{"formula": "tetragonal magnesium hafnium nitride MgHfN2", "sg": "I41/amd", "xc": "HSE06", "calculated band gap [eV]": 1.76}
{"formula": "monoclinic cesium lithium gold iodide Cs3LiAuI5", "sg": "Cm", "xc": "r2SCAN+rVV10", "calculated band gap [eV]": 2.64}
{"formula": "hexagonal strontium aluminum phosphide SrAl2P2", "sg": "P63/mmc", "xc": "HSE06", "calculated band gap [eV]": 0.67}
{"formula": "rhombohedral NbSeBr", "sg": "R3m", "xc": "HSE06+D3", "calculated band gap [eV]": 1.15}
{"formula": "orthorhombic cesium copper oxide CsCuO", "sg": "Cmcm", "xc": "an optimally tuned hybrid with spin-orbit coupling", "calculated band gap [eV]": 2.97}
{"formula": "La2Cu", "sg": "C2/m", "xc": "r2SCAN", "calculated band gap [eV]": 0.00}
{"formula": "tetragonal scandium titanium nitride Sc3Ti2N5", "sg": "I4/mmm", "xc": "r2SCAN", "calculated band gap [eV]": 0.00}
{"formula": "tetragonal HfNbWMo3 intermetallic", "sg": "P4mm", "xc": "r2SCAN", "calculated band gap [eV]": 0.00}
{"formula": "trigonal tin chloride SnCl3", "sg": "P31c", "xc": "HSE06", "calculated band gap [eV]": 3.24}
{"formula": "orthorhombic GaOF", "sg": "Pnma", "xc": "HSE06", "calculated band gap [eV]": 5.07}
{"formula": "MgCN2", "sg": "R-3m", "xc": "r2SCAN", "calculated band gap [eV]": 4.29}
{"formula": "tetragonal lead chloride PbCl2", "sg": "P4/nmm", "case": "without spin polarization", "xc": "r2SCAN+rVV10", "calculated band gap [eV]": 3.70, "lab value": "PbCl2 (orthorhombic, Pnma): band gap 4.88 eV (298 K)"}
{"formula": "cubic CaMgIn6 intermetallic", "sg": "Fm-3m", "xc": "PBEsol", "calculated band gap [eV]": 0.00}
{"formula": "perovskite CaNiH3", "xc": "r2SCAN", "calculated band gap [eV]": 0.00}
{"formula": "LuBeAlC2", "sg": "P3m1", "xc": "HSE06", "calculated band gap [eV]": 1.10}
{"formula": "cubic Cs6OSe2", "sg": "Fm-3m", "xc": "HSE06+D3", "calculated band gap [eV]": 3.03}
{"formula": "orthorhombic KGe7As8P3", "sg": "Pmc21", "xc": "HSE06", "calculated band gap [eV]": 1.88}
{"formula": "monoclinic KBi(IO3)4", "sg": "Cc", "xc": "HSE06", "calculated band gap [eV]": 4.44}
{"formula": "trigonal Rb6OSe2", "sg": "P-3m1", "xc": "HSE06+D3", "calculated band gap [eV]": 2.87}
{"formula": "trigonal NaLa(SO4)2·H2O", "sg": "P3121", "xc": "HSE06", "calculated band gap [eV]": 7.74}
{"formula": "LiSr2NTe", "sg": "P4/mmm", "xc": "HSE06", "calculated band gap [eV]": 0.95}
{"formula": "hexagonal Li3Sb", "xc": "HSE06", "calculated band gap [eV]": 0.00, "lab value": "band gap 1.0 eV (hexagonal, n-type)"}
{"formula": "Mg2SnSe4", "sg": "Pnma", "case": "start: r²SCAN", "xc": "GW (G₀W₀@r2SCAN)", "calculated band gap [eV]": 2.89}
{"formula": "SrNiPt2Al2", "sg": "Cmmm", "xc": "r2SCAN", "calculated band gap [eV]": 0.00}